Simulation summary

Measurements on InAs (F-43m) find a formation enthalpy of -58.6 kJ/mol (298 K). With RPA@r2SCAN, we obtain for indium arsenide (InAs) in P-6m2 a formation energy of 0.3 eV/atom.